Formula	Space group	Theory	Calculated VBM–CBM gap [eV]
LiCuIn2Te4	I-4, #82	DD-r2SCANH with spin-orbit coupling	1.4